## RbZnBiF6 in No. 149
r²SCAN0 results
computed energy band gap: 6.9 eV

## Cu3SbTeS3 in No. 160
SevenNet-0 (machine-learned potential) results
ΔH_f: -0.2 eV per atom

## BiSb3S6 in Pm
rVV10 results
ΔH_f: -0.4 eV per atom

## GeSe2 in No. 122
DD-r²SCANH results
computed lowest direct band-gap energy E_dir: 3.093 eV
expt.: GeSe2 (P21/c): band gap 2.5 eV (crystalline)